Simulation summary

crystal	system	method	remark	lowest segregation energy, referenced to a substitutional site in bulk HfO<sub>2</sub> (negative values favour segregation) [eV]
Si in place of Hf at the (101) twin boundary in m-HfO<sub>2</sub>	charge 0, one solute atom per 0.82 nm²	HSE06 hybrid DFT	not checked against measurements	-1.16